crystal  space group  case  theory  remark  configuration coordinate displacement ΔQ for the +1/0 transition [amu^½ Å]  max. atomic displacement, +1/0 [Å]
monoclinic IGZO  P2/m, No. 10  Ag replacing Ga, cation-ordered structure, total magnetic moment 1 μB for q = +1 and 0 μB for q = 0  r2SCAN meta-GGA  one charge would lose its carrier to a band; depends on the cell's size  0.55  0.03